First-principles data

crystal; symmetry; case; functional; remark; result
Mn₆CoOs₂; C2/m, #12; -; r2SCAN; -; atomic volume 13.2 A^3/atom
Mn2NiCu5; P4/mmm; -; r2SCAN; -; bulk elastic modulus 144 GPa
Sn₃Se₅; C2/m, #12; -; r²SCAN+rVV10; -; atomic volume 26.8 A^3/atom
LaPtSi; I4₁md, #109; -; r²SCAN+rVV10; -; atomic volume 22.0 A^3/atom
rhombohedral AgBiSe₂; R3̄m, #166; -; derived from AFQMC on cohesion (with the RPA's size correction); -; cohesive energy gain due to electron correlation 2.11 eV per atom
Sr₇Al₆ZrO₁₈; R3̄, #148; (022̄1) slab; r2SCAN; may be polar; surface energy γ 1.24 J/m2
Ga₂GeO₅; P1̄, #2; nonmagnetic calculation; r2SCAN; -; atomic volume 10.7 A^3/atom
Y₂Pt₃Si; Pmc2₁, #26; nonmagnetic calculation; r2SCAN; -; "ρ_calc 11.59 g cm⁻³; cohesive energy per atom 6.27 eV per atom; Fermi-level density of states 0.454 per eV per atom"
tetragonal Pt₂MnGa; -; (102) slab; r2SCAN; -; WF 4.45 eV
MoGe₃P₅; P1̄, #2; -; r²SCAN+rVV10; -; computed band-gap energy 0.00 eV
CuTi₂MoO₆; Pmma, #51; -; r²SCAN+U; -; E_f -2.49 eV per atom
MnFe₇; Im3̄m, #229; -; r2SCAN; -; atomic volume 12.1 A^3/atom